First-principles data

mBEEF predicts that tetragonal TiAgCo2 (P4/mmm) (remark: doubtful: it relaxed to a cell whose proportions differ from the given one's by over 8%) has an E_form of -0.04 eV/atom.

PET-OMat-S (machine-learned potential) gives HfTa3Nb4 (I41/amd) an E_form of 0.04 eV/atom.

HSE gives tetragonal PdIn6 (P4/mmm) an E_form of -0.19 eV/atom.

r²SCAN predicts that hexagonal MnCrP2 (P63/mmc) (remark: doubtful) has an E_form of -0.44 eV/atom.

MACE-MPA-0 (machine-learned potential) gives rhombohedral HgGeO3 (R-3c) an E_form of -1.07 eV/atom.

r²SCAN predicts that tetragonal Fe4IrIn5 (P4/mmm) (remark: doubtful: it includes the strain energy of another functional's geometry) has an E_form of 0.27 eV/atom.

rev-vdW-DF2 gives Ti5S4Se6 (C2/m) (C2/m order with 23% unlike pairs) an E_form of -1.28 eV/atom.

rSCAN predicts that Ni3Al (I4/mmm) (remark: doubtful: it includes the strain energy of another functional's geometry) has an E_form of -0.37 eV/atom. In experiments on Ni3Al (L1_2, Pm-3m), the formation enthalpy is -37.5 kcal/mol.

rev-vdW-DF2 predicts that orthorhombic TaReTe4 (Pmma) has an E_form of -0.18 eV/atom.

rev-vdW-DF2 gives Cu2CdSiSe2Te2 (Fmm2) (remark: doubtful: it includes the strain energy of another functional's geometry) an E_form of -0.22 eV/atom.

rev-vdW-DF2 gives Ba2TlNbO6 (R-3) (remark: doubtful: it includes the strain energy of another functional's geometry) an E_form of -2.53 eV/atom.

RPA@PBEsol gives A15 V3Pt (Pm-3n) (remark: doubtful: it includes the strain energy of another functional's geometry) an E_form of -0.47 eV/atom.

MACE-MPA-0 (machine-learned potential) gives orthorhombic YMnGe2 (Cmcm) (remark: not the ground state) an E_form of -0.45 eV/atom.

PET-MAD-S 1.6 (machine-learned potential) predicts that tetragonal ordered Mo3Sn0.5Si0.5 (P4/mmm) has an E_form of 0.12 eV/atom.

BEEF-vdW gives orthorhombic Ag5Cu3 (Amm2) (remark: doubtful: it includes the strain energy of another functional's geometry) an E_form of 0.09 eV/atom.

WC predicts that TiNi6Si (P4/mmm) has an E_form of -0.52 eV/atom.

r²SCAN predicts that monoclinic HfZrB (P2/m) has an E_form of -0.51 eV/atom.

HSE gives hexagonal Pt5Ag (P-62m) an E_form of 0.09 eV/atom.

HSE predicts that rhombohedral Ta7Pt6 (R-3m) has an E_form of -0.62 eV/atom.

GGA-PBEsol gives TaGa2O4 (Imma) an E_form of -1.76 eV/atom.

r²SCAN predicts that Ag4SnTe4 (I-42m) has an E_form of -0.03 eV/atom.

SevenNet-0 (machine-learned potential) gives tetragonal Sc6In2ON (P4/mmm) an E_form of -1.39 eV/atom.

r²SCAN gives orthorhombic ordered Hf0.5Zr0.5O2 (Pmmn) an E_form of -3.83 eV/atom.

GGA-PBEsol predicts that trigonal ordered Si0.5Sn0.5 (P3m1) has an E_form of 0.15 eV/atom.